Calculated properties

compound; symmetry; case; method; remark; result
Hf₂TaC₃; P3̄m1; neutral hafnium monovacancy (V(Hf)), 24-atom supercell; LAK; -; mean density of states in a window of roughly ±0.4 eV centred on E_F 0.236 states/eV per atom
NbWS₄; R3m; -; vdW-DF; -; mean density of states in a window of roughly ±0.4 eV centred on E_F 0.362 states/eV per atom
NbWS₂Se₂; -; sheet, in-plane strain ε_xx = ε_yy = +1.6%; GFN1-xTB (tight binding); -; mean density of states in a window of roughly ±0.4 eV centred on E_F 0.635 states/eV per atom
GaAlSbP; P3m1; -; PBE+D3(BJ); -; mean density of states in a window of roughly ±0.4 eV centred on E_F 0.073 states/eV per atom
L12-ordered AgAu₃; -; -; WC; -; "mean density of states in a window of roughly ±0.4 eV centred on E_F 0.267 states/eV per atom; arithmetic mean of the Voigt and Reuss shear moduli 37.18 GPa; Hill-averaged Young's modulus 104.1 GPa; ΔE_mix vs. Fm3̄m Au and Fm3̄m Ag -43.57 meV/atom"
SrNi₂As₂; I4/mmm; +3% biaxial strain in the (001) plane, indexed on the ordered cell; SCAN; -; mean density of states in a window of roughly ±0.4 eV centred on E_F 0.524 states/eV per atom
ZrMoS4; Pmma; neutral Zr vacancy, 24-atom cell; PBE+D3(BJ); -; mean density of states in a window of roughly ±0.4 eV centred on E_F 0.582 states/eV per atom
MoSi₇C₈; R3m; -; TPSS; -; mean density of states in a window of roughly ±0.4 eV centred on E_F 0.121 states/eV per atom
Sn₂GeSi; Pmm2; -; r2SCAN meta-GGA; -; mean density of states in a window of roughly ±0.4 eV centred on E_F 0.066 states/eV per atom
Co₃PdSi₄; R3; -; DFT-LDA; doubtful: the average over energy may be far from the value at the Fermi level itself, and can even change the other way; mean density of states in a window of roughly ±0.4 eV centred on E_F 0.349 states/eV per atom
HfZrS₂Te₂; Pm; neutral interstitial hydrogen (Hᵢ), 24-atom supercell; DFT-LDA; -; mean density of states in a window of roughly ±0.4 eV centred on E_F 0.314 states/eV per atom
HfTiSiGe; Pmmm; -; GGA-PBEsol; -; "mean density of states in a window of roughly ±0.4 eV centred on E_F 0.573 states/eV per atom; alloy formation enthalpy from the Pmmm parent compounds Ti₂SiGe and Hf₂SiGe 11.94 meV/atom"
PdNi₂; I4/mmm; gold replacing nickel (Au(Ni)), 1 in every 18 substituted; GGA-PBE; -; "mean density of states in a window of roughly ±0.4 eV centred on E_F 1.478 states/eV per atom; spin polarisation near the Fermi level -64.43 %; cell spin magnetic moment 14.34 Bohr magnetons; largest atomic spin magnetic moment 0.761 Bohr magnetons"
AgO (silver(I,III) oxide); P4₂/mmc; boron replacing oxygen (B(O)), biaxial ε_∥ = -0.8% on (001), 25% B; GGA-PBE; doubtful: the average over energy may be far from the value at the Fermi level itself, and can even change the other way; mean density of states in a window of roughly ±0.4 eV centred on E_F 0.279 states/eV per atom
hexagonal antiperovskite LiBa₃N; -; -; DFT-LDA; -; mean density of states in a window of roughly ±0.4 eV centred on E_F 0.842 states/eV per atom
LuSi₂ (lutetium disilicide); P6/mmm; neutral silicon monovacancy (V(Si)), 36-atom supercell; PBE+D3; -; mean density of states in a window of roughly ±0.4 eV centred on E_F 0.448 states/eV per atom
Ge₃C; P3m1; -; GGA-PBE; -; mean density of states in a window of roughly ±0.4 eV centred on E_F 0.158 states/eV per atom
ZrTiN2; C2/m; -; r2SCAN meta-GGA; -; mean density of states in a window of roughly ±0.4 eV centred on E_F 0.397 states/eV per atom
ZrTaB₄; P6/mmm; -; DFT-LDA; -; mean density of states in a window of roughly ±0.4 eV centred on E_F 0.230 states/eV per atom
TaSiC₂; R3m; neutral tantalum monovacancy (V(Ta)), 28-atom supercell; GGA-PBEsol; -; mean density of states in a window of roughly ±0.4 eV centred on E_F 0.257 states/eV per atom
Ta₃VZr₄C₄N₄; P3m1; -; r2SCAN meta-GGA; -; "mean density of states in a window of roughly ±0.4 eV centred on E_F 0.436 states/eV per atom; spin polarisation near the Fermi level 17.93 %"
RuPd2NiGe2; P4/nmm; -; DFT-LDA; -; mean density of states in a window of roughly ±0.4 eV centred on E_F 0.612 states/eV per atom
LiMgPdHg; F4̄3m; -; GGA-PBE; -; mean density of states in a window of roughly ±0.4 eV centred on E_F 0.337 states/eV per atom
HfZrSe₂Te₂; P3m1; neutral selenium monovacancy (V(Se)) (next to 3 Zr), 24-atom supercell; r²SCAN+D3(BJ); -; mean density of states in a window of roughly ±0.4 eV centred on E_F 0.316 states/eV per atom
Pt4NiSi5; P3m1; Al substituting for Si (site 2 of 5), 6.67% Al; optB88-vdW; -; mean density of states in a window of roughly ±0.4 eV centred on E_F 0.364 states/eV per atom
Ti₂S₃Se; P3m1; neutral selenium monovacancy (V(Se)), 24-atom supercell; DFT-LDA; doubtful: the average over energy may be far from the value at the Fermi level itself, and can even change the other way; mean density of states in a window of roughly ±0.4 eV centred on E_F 0.469 states/eV per atom
TiSnS₂Te₂; P3m1; -; PBE+D3(BJ); doubtful; mean density of states in a window of roughly ±0.4 eV centred on E_F 0.549 states/eV per atom
Hf₂TaNbN₄; P3m1; neutral antisite tantalum on the niobium sublattice (Ta(Nb)), 32-atom supercell; r2SCAN meta-GGA; -; mean density of states in a window of roughly ±0.4 eV centred on E_F 0.229 states/eV per atom
Pt5Al3; Pbam; Ge substituting for Al (next to 4 Al and 8 Pt), 1 in 12; GGA-PBE; -; mean density of states in a window of roughly ±0.4 eV centred on E_F 0.310 states/eV per atom
Pt₆NiPdSi₈; Cm; -; GGA-PBEsol; -; "mean density of states in a window of roughly ±0.4 eV centred on E_F 0.254 states/eV per atom; alloy formation enthalpy from the Pm parent compounds Pt₃NiSi₄ and Pt₃PdSi₄ 2.178 meV/atom"
NbMoS₄; Cm; bismuth replacing sulfur (Bi(S)) (site 1 of 4), 1 in every 24 substituted; PBE+D3(BJ); -; mean density of states in a window of roughly ±0.4 eV centred on E_F 0.405 states/eV per atom
PtNiGe₂; Pmn2₁; (100) face, thickness t = 5.4 Å; GGA-PBEsol; -; mean density of states in a window of roughly ±0.4 eV centred on E_F 0.529 states/eV per atom